{"compound": "SrAg2Se2", "space_group": "I4/mmm", "method": "MN15-L", "electron effective mass [electron masses]": 0.16}
{"compound": "Ruddlesden-Popper Sr3Fe2O6", "space_group": "I4/mmm", "system": "+1.5% shear strain between [001] and [110]", "method": "r2SCAN", "remark": "not the ground state", "lowest optical phonon at the zone centre (negative if imaginary) [cm⁻¹]": 85.82}
{"compound": "MnNi3Ga2", "space_group": "P-3m1", "system": "+0.75% biaxial strain in the (0001) plane", "method": "r2SCAN", "strain normal to the (0001) plane [%]": -0.423}
{"compound": "Y3Ir2Zn", "space_group": "P4/mmm", "method": "PBEsol", "remark": "doubtful: the k-mesh, or the interpolation on it, may be too coarse", "resistivity from phonons at 300 K (in the basal plane) [μΩ cm]": 13.67, "resistivity from phonons at 300 K (along c) [μΩ cm]": 32.53}
{"compound": "GeSi3", "space_group": "P-4m2", "system": "+1.5% shear strain between [100] and [001]", "method": "PBEsol", "energy relative to the unstrained cell [meV/atom]": 1.038, "shear stress [GPa]": 1.077}
{"compound": "BaLa2Pt3Sn3", "space_group": "R32", "method": "r2SCAN", "density of states within about 0.4 eV of the Fermi level [states/eV per atom]": 0.593, "highest zone-centre vibration of the computed cell [cm⁻¹]": 184.1}
{"compound": "ordered In0.2Ga0.8P", "space_group": "Imm2", "system": "on the lattice of InGa4As5", "method": "r2SCAN+rVV10", "calculated smallest direct gap [eV]": 1.020}
{"compound": "MgZn3Se2Te2", "space_group": "P3m1", "system": "at 2 GPa", "method": "r2SCAN", "remark": "without LO-TO splitting", "highest zone-center phonon [cm⁻¹]": 322}